When intermetallic SrAg4In6 (P-6m2, hexagonal) is calculated with DFT (r2SCAN), the L* is 89, the CIE a* is 0.00, the CIE 1976 b* coordinate is 1 and the CIE 1976 a,b chroma is 1.
When the sodium manganese telluride Na6MnTe4 (P63mc, hexagonal) is calculated with hybrid DFT (HSE06), the calculated band gap is 2.60 eV.
We ran DFT (r2SCAN) on intermetallic NbCr (Pm-3m, cubic) and found that its Nb atomic magnetic moment μ(Nb) is -0.39 μ_B and its Cr atomic magnetic moment μ(Cr) is 1.23 μ_B.
When ScPSe3S (P-1) is calculated with r²SCAN+rVV10, the hole density-of-states effective mass is 2.3 m_0, the effective valence band density of states (300 K) is 8.7e+19 per cm³ and the E(VB) − E(VB−1) is 0.05 eV.
When the rubidium indium hydride Rb3InH6 (Cmc21, orthorhombic) is calculated with DFT (r2SCAN), the distance between the nearest indium and hydrogen atoms is 1.76 Å and the distance between the nearest rubidium and hydrogen atoms is 2.81 Å.
We ran r²SCAN+rVV10 on ordered LaTe0.25S0.75 (P63/mmc, hexagonal) and found that its imaginary part of the dielectric constant due to interband transitions at 0.5 eV is 80, its imaginary part of the dielectric constant due to interband transitions at 0.75 eV is 33, its imaginary part of the dielectric constant due to interband transitions at 1 eV is 31, its imaginary part of the dielectric constant due to interband transitions at 1.25 eV is 14, its imaginary part of the dielectric constant due to interband transitions at 1.5 eV is 4.8 and its imaginary part of the dielectric constant due to interband transitions at 2 eV is 2.1.
When intermetallic Fe15Pd (Pm-3m, cubic) is calculated with DFT (r2SCAN), the cell volume per atom is 12.0 Å3/atom.
When CuCd(AsO4)(OH) (Pnma, orthorhombic) is calculated with hybrid DFT (HSE06), the calculated band gap is 3.42 eV.